Calculated properties

[LAK on r2SCAN geometries] amorphous InGaZnO_x (In/Ga/Zn molar ratio 1/3/6), O atom (bonded to 4 Zn; 2.60 Å from the defect) at interstitial H (charge -1; as H on metal; nearest metals Zn at 1.7 Å, Ga at 1.9 Å, Zn at 2.1 Å, Ga at 2.4 Å and Zn at 2.9 Å) (remark: such values missed their lab check; a learned potential made the glass; usually not the lowest form at this charge): NQCC C_Q for ¹⁷O = 1.36 MHz
[r2SCAN with semicore states] amorphous InGaZnO_x (In/Ga/Zn molar ratio 1/4/1), O atom (bonded to 1 In, 1 Ga and 1 Zn at 1.80 to 2.09 Å), defect-free quenched configuration #7 (remark: such values missed their lab check; a learned potential made the glass): NQCC C_Q for ¹⁷O = -5.66 MHz
[LAK on r2SCAN geometries] amorphous InGaZnO4 of low density (4.75 g/cm³), O atom (bonded to 1 In and 2 Ga; 3.71 Å from the defect) at an O vacancy holding two H (charge 0; as two H on metals; the missing O was bonded to 2 In, 1 Ga and 1 Zn; nearest metals In at 2.0 Å, Ga at 2.3 Å, Zn at 2.6 Å, In at 2.6 Å and Zn at 3.5 Å) (remark: such values missed their lab check; a learned potential made the glass; includes a lasting rearrangement of the glass): NQCC C_Q for ¹⁷O = 4.57 MHz
[HSE06 on r2SCAN geometries] amorphous In-Zn oxide (In:Zn = 1:3), O atom (bonded to 1 In and 3 Zn; 2.56 Å from the defect) at an O vacancy with one H 2.2 Å away (charge -1; as H on metal; the missing O was bonded to 1 In and 3 Zn; the metals nearest to the vacant site are Zn at 1.6 Å, In at 1.9 Å, Zn at 2.1 Å, Zn at 2.2 Å and Zn at 3.2 Å) (remark: such values missed their lab check; a learned potential made the glass; the structure isn't a minimum in HSE06; it may ionize in a larger cell; metals trap two of the electrons, and in HSE06 such forms are almost never as stable as charge +1; the sign means little, as η is near 1): NQCC C_Q for ¹⁷O = -2.14 MHz
[LAK on r2SCAN geometries] amorphous InGaZnO_x (In/Ga/Zn molar ratio 3/2/1), O atom (of a hydroxyl; neighbours Ga at 1.91 Å (which has 4 O), In at 2.34 Å (6 O); H at 0.972 Å; 0.97 Å from the defect) at an O vacancy holding two H (charge +2; as one H on metal and a hydroxyl; the missing O was bonded to 2 In and 1 Ga; nearest metals In at 2.0 Å, In at 2.1 Å, Ga at 2.8 Å, Ga at 3.0 Å and Ga at 3.4 Å) (remark: such values missed their lab check; a learned potential made the glass; the sign means little, as η is near 1): NQCC C_Q for ¹⁷O = -5.98 MHz, EFG asymmetry parameter η = 0.89
[HSE06 on r2SCAN geometries] amorphous InGaZnO_x (In/Ga/Zn molar ratio 2/3/1), O atom (bonded to 2 In and 2 Ga; 3.05 Å from the defect) at interstitial H (charge -1; as a hydroxyl; nearest metals Ga at 2.4 Å, Ga at 2.5 Å, In at 2.6 Å, Ga at 2.8 Å and In at 3.2 Å) (remark: such values missed their lab check; a learned potential made the glass; the structure isn't a minimum in HSE06; metals trap two of the electrons, and in HSE06 such forms are almost never as stable as charge +1): NQCC C_Q for ¹⁷O = 2.27 MHz
[LAK on r2SCAN geometries] amorphous Ga-Zn oxide (Ga:Zn = 5:1), O atom (bonded to 3 Ga; 3.15 Å from the defect) at an O vacancy (charge +2; the missing O was bonded to 3 Ga; nearest metals Ga at 2.1 Å, Ga at 2.6 Å, Ga at 2.7 Å, Ga at 2.9 Å and Ga at 3.8 Å) (remark: such values missed their lab check; a learned potential made the glass; includes a lasting rearrangement of the glass): NQCC C_Q for ¹⁷O = 3.91 MHz
[LAK on r2SCAN geometries] indium zinc oxide (amorphous, 1 In per 5 Zn), O atom (bonded to 4 Zn; 3.08 Å from the defect) at interstitial H (charge -1; as a hydroxyl; nearest metals Zn at 2.0 Å, Zn at 2.3 Å, Zn at 2.5 Å, Zn at 2.5 Å and Zn at 2.8 Å) (remark: such values missed their lab check; a learned potential made the glass; it may ionize in a larger cell; metals trap two of the electrons, and in HSE06 such forms are almost never as stable as charge +1): NQCC C_Q for ¹⁷O = 3.07 MHz
[DFT (r2SCAN)] gallium zinc oxide (amorphous, 2 Ga per 1 Zn), O atom (bonded to 3 Ga; to 2 Ga without the defect; 3.33 Å from the defect) at interstitial H (charge -1; as a hydroxyl; nearest metals Ga at 2.5 Å, Ga at 2.7 Å, Ga at 3.1 Å, Ga at 3.3 Å and Ga at 3.3 Å) (remark: such values missed their lab check; a learned potential made the glass; metals trap two of the electrons; includes a lasting rearrangement of the glass): NQCC C_Q for ¹⁷O = 6.21 MHz, EFG asymmetry parameter η = 0.28
[LAK on r2SCAN geometries] amorphous In-Ga oxide (In:Ga = 1:1), O atom (bonded to 2 In and 2 Ga; 2.75 Å from the defect) at an O vacancy holding two H (charge +2; as one H on metal and a hydroxyl; the missing O was bonded to 2 In and 1 Ga; nearest metals Ga at 1.8 Å, In at 2.3 Å, In at 2.9 Å, In at 3.7 Å and Ga at 3.7 Å) (remark: such values missed their lab check; a learned potential made the glass): NQCC C_Q for ¹⁷O = -2.93 MHz
[HSE06 on r2SCAN geometries] amorphous Ga₂O₃, O atom (bonded to 3 Ga; 3.86 Å from the defect) at interstitial H (charge -1; as a hydroxyl; nearest metals Ga at 2.3 Å, Ga at 2.3 Å, Ga at 2.4 Å, Ga at 2.5 Å and Ga at 2.9 Å) (remark: such values missed their lab check; a learned potential made the glass; metals trap two of the electrons; includes a lasting rearrangement of the glass): NQCC C_Q for ¹⁷O = 4.76 MHz
[LAK on r2SCAN geometries] amorphous In-Ga oxide (In:Ga = 2:1), O atom (bonded to 2 In and 1 Ga; to 3 In and 1 Ga without the defect; 3.78 Å from the defect) at an O vacancy with one H 4.3 Å away (charge -1; as H on metal; the missing O was bonded to 2 In and 1 Ga; the metals nearest to the vacant site are In at 1.8 Å, In at 2.0 Å, In at 2.2 Å, In at 2.3 Å and In at 3.8 Å) (remark: such values missed their lab check; a learned potential made the glass; it may ionize in a larger cell; metals trap two of the electrons, and in HSE06 such forms are almost never as stable as charge +1): NQCC C_Q for ¹⁷O = 4.22 MHz
[LAK on r2SCAN geometries] indium gallium oxide (amorphous, 1 In per 2 Ga), O atom (bonded to 1 In and 2 Ga; 3.23 Å from the defect) at an O vacancy with one H 2.3 Å away (charge -1; as H on metal; the missing O was bonded to 1 In and 3 Ga; the metals nearest to the vacant site are Ga at 1.6 Å, Ga at 1.7 Å, Ga at 2.3 Å, In at 2.7 Å and Ga at 3.3 Å) (remark: such values missed their lab check; a learned potential made the glass; metals trap two of the electrons, and in HSE06 such forms are almost never as stable as charge +1): NQCC C_Q for ¹⁷O = 5.06 MHz
[HSE06 on r2SCAN geometries] indium zinc oxide (amorphous, 5 In per 1 Zn), O atom (bonded to 3 In and 1 Zn; to 2 In and 1 Zn without the defect; 3.33 Å from the defect) at interstitial H (charge -1; as a hydroxyl; nearest metals In at 2.4 Å, Zn at 2.5 Å, In at 2.7 Å, In at 2.9 Å and In at 2.9 Å) (remark: such values missed their lab check; a learned potential made the glass; it may ionize in a larger cell; metals trap two of the electrons, and in HSE06 such forms are almost never as stable as charge +1): NQCC C_Q for ¹⁷O = -1.21 MHz
[LAK on r2SCAN geometries] amorphous InGaZnO_x (In/Ga/Zn molar ratio 10/1/1), O atom (bonded to 3 In; 2.38 Å from the defect) at an O vacancy with one H 2.3 Å away (charge -1; as H on metal; the missing O was bonded to 3 In; the metals nearest to the vacant site are In at 1.5 Å, In at 1.9 Å, In at 2.3 Å, In at 3.1 Å and In at 3.5 Å) (remark: such values missed their lab check; a learned potential made the glass; it may ionize in a larger cell; metals trap two of the electrons, and in HSE06 such forms are almost never as stable as charge +1): NQCC C_Q for ¹⁷O = 5.00 MHz
[DFT (r2SCAN)] indium gallium oxide (amorphous, 1 In per 5 Ga), O atom (bonded to 1 In and 2 Ga; 2.96 Å from the defect) at an O vacancy (charge 0; the missing O was bonded to 3 Ga; nearest metals Ga at 1.4 Å, Ga at 1.7 Å, Ga at 2.8 Å, Ga at 3.1 Å and Ga at 3.3 Å) (remark: such values missed their lab check; a learned potential made the glass; includes a lasting rearrangement of the glass): NQCC C_Q for ¹⁷O = 6.62 MHz, EFG asymmetry parameter η = 0.84
[LAK on r2SCAN geometries] amorphous In-Zn oxide (In:Zn = 2:1), O atom (bonded to 3 In and 1 Zn; to 2 In and 2 Zn without the defect; 2.19 Å from the defect) at an O vacancy (charge +2; the missing O was bonded to 2 In and 2 Zn; nearest metals Zn at 2.0 Å, In at 2.2 Å, Zn at 2.3 Å, In at 2.4 Å and In at 3.6 Å) (remark: such values missed their lab check; a learned potential made the glass; includes a lasting rearrangement of the glass): NQCC C_Q for ¹⁷O = -3.05 MHz
[LAK on r2SCAN geometries] amorphous InGaZnO_x (In/Ga/Zn molar ratio 1/2/1), O atom (bonded to 1 In and 2 Ga; 3.02 Å from the defect) at interstitial H (charge -1; as H on metal; nearest metals Ga at 1.6 Å, In at 2.1 Å, Zn at 2.9 Å, Zn at 3.4 Å and Zn at 3.4 Å) (remark: such values missed their lab check; a learned potential made the glass; usually not the lowest form at this charge; includes a lasting rearrangement of the glass): NQCC C_Q for ¹⁷O = 3.58 MHz
[DFT (r2SCAN)] amorphous InGaZnO_x (In/Ga/Zn molar ratio 5/1/3), O atom (bonded to 3 In and 1 Zn; 3.92 Å from the defect) at an O vacancy with one H 2.4 Å away (charge -1; as H on metal; the missing O was bonded to 2 In, 1 Ga and 1 Zn; the metals nearest to the vacant site are In at 1.5 Å, In at 1.8 Å, Zn at 2.6 Å, Ga at 2.9 Å and Zn at 3.7 Å) (remark: such values missed their lab check; a learned potential made the glass; it may ionize in a larger cell; metals trap two of the electrons, and in HSE06 such forms are almost never as stable as charge +1): NQCC C_Q for ¹⁷O = -1.77 MHz, EFG asymmetry parameter η = 0.85
[LAK on r2SCAN geometries] indium zinc oxide (amorphous, 1 In per 2 Zn), O atom (bonded to 1 In and 2 Zn at 1.90 to 2.09 Å), defect-free quenched configuration #4 (remark: such values missed their lab check; a learned potential made the glass): NQCC C_Q for ¹⁷O = 4.24 MHz
[DFT (r2SCAN)] amorphous InGaZnO_x (In/Ga/Zn molar ratio 2/1/3), O atom (bonded to 2 In and 1 Zn; 3.79 Å from the defect) at interstitial H (charge -1; as a hydroxyl; nearest metals Zn at 2.4 Å, Zn at 2.5 Å, Ga at 2.5 Å, In at 2.8 Å and Ga at 3.0 Å) (remark: such values missed their lab check; a learned potential made the glass; metals trap two of the electrons, and in HSE06 such forms are almost never as stable as charge +1; includes a lasting rearrangement of the glass): NQCC C_Q for ¹⁷O = 5.16 MHz, EFG asymmetry parameter η = 0.35
[LAK on r2SCAN geometries] amorphous InGaZnO_x (In/Ga/Zn molar ratio 1/3/2), O atom (bonded to 1 In, 1 Ga and 2 Zn at 1.90 to 2.15 Å), defect-free quenched configuration #6 (remark: such values missed their lab check; a learned potential made the glass): NQCC C_Q for ¹⁷O = 3.07 MHz
[DFT (r2SCAN)] amorphous Ga-Zn oxide (Ga:Zn = 1:2), O atom (bonded to 1 Ga and 3 Zn; 3.42 Å from the defect) at an O vacancy holding one H (charge +1; as H on metal; the missing O was bonded to 1 Ga and 2 Zn; nearest metals Ga at 1.7 Å, Zn at 1.9 Å, Zn at 3.3 Å, Zn at 3.3 Å and Ga at 3.3 Å) (remark: such values missed their lab check; a learned potential made the glass): NQCC C_Q for ¹⁷O = 3.67 MHz, EFG asymmetry parameter η = 0.35
[HSE06 on r2SCAN geometries] gallium zinc oxide (amorphous, 1 Ga per 1 Zn), O atom (bonded to 2 Ga and 2 Zn; to 1 Ga and 3 Zn without the defect; 3.52 Å from the defect) at interstitial H (charge -1; as a hydroxyl; nearest metals Zn at 2.4 Å, Zn at 2.5 Å, Ga at 2.6 Å, Ga at 2.7 Å and Zn at 2.7 Å) (remark: such values missed their lab check; a learned potential made the glass; metals trap two of the electrons; includes a lasting rearrangement of the glass): NQCC C_Q for ¹⁷O = -3.94 MHz